4H-SiC covered by a-Y0.8Mg0.2O1.4; r²SCAN with hybrid band edges (remark: a learned potential made the glass); valence-band edge of 4H-SiC above that of Y0.8Mg0.2O1.4: 2.487 eV
Y5Si3 on Si(111), with segregated Au; r²SCAN with HSE06 band edges (remark: this method failed its lab check); Ec − EF at the interface: 0.26 eV; EF − Ev at the interface: 0.86 eV
WSi2/Si (001) Schottky junction, with Pd segregation; r²SCAN; areal energy density of the interface: 1.46 J m⁻²
Im-3m Cr(111) on P-3m1 SrZn2As2(0001); r²SCAN+rVV10; shortest interatomic distance across the interface: 2.61 angstrom; interface dipole Δ: -0.19 eV
P-3m1 CaMg2Sb2 (0001) grown on P-4m2 AlGaAs2 (100) [zincblende (110)]; r²SCAN+rVV10; ideal work of separation (W_sep): 0.82 J m⁻²; shortest interatomic distance across the interface: 2.54 angstrom; interface dipole Δ: -1.23 eV
Cu (001) on Nb2O5 (100); r²SCAN+rVV10 with HSE06 band edges; Ec − EF at the interface: 0.37 eV
In0.25Ga0.75P0.8125Sb0.1875–GaAs heterointerface, (001) orientation, at the in-plane lattice constant of GaAs; HSE06+SOC; conduction-band edge of GaAs above that of In0.25Ga0.75P0.8125Sb0.1875: -0.249 eV; valence-band edge of In0.25Ga0.75P0.8125Sb0.1875 above that of GaAs: -0.054 eV; calculated bandgap of In0.25Ga0.75P0.8125Sb0.1875: 1.607 eV; calculated bandgap of GaAs: 1.304 eV
Rh (111) on LaInO3 (010); r²SCAN+rVV10; interfacial distance: 1.75 angstrom
K0.5Na0.5Ta0.25Nb0.75O3–KNbO3 heterointerface, (001) orientation, at the in-plane lattice constant of K0.5Na0.5Ta0.25Nb0.75O3; a dielectric-dependent hybrid+SOC (remark: this method failed a lab check: barrier for electrons); conduction-band edge of KNbO3 above that of K0.5Na0.5Ta0.25Nb0.75O3: -0.214 eV
I-42d ZnSnAs2 (110) on a Fm-3m KI (110) substrate; r²SCAN+rVV10 with HSE06 band edges; valence-band edge of ZnSnAs2 above that of KI: 2.09 eV; conduction-band edge of ZnSnAs2 above that of KI: -1.98 eV
P4_2/mnm MoO2 (101) grown on Pm-3m BaMoO3 (111); r²SCAN+rVV10; ideal work of separation (W_sep): 2.91 J m⁻²; shortest interatomic distance across the interface: 1.96 angstrom
WB2/AlGaN2 (000-1) Schottky junction; r²SCAN; areal energy density of the interface: 1.23 J m⁻²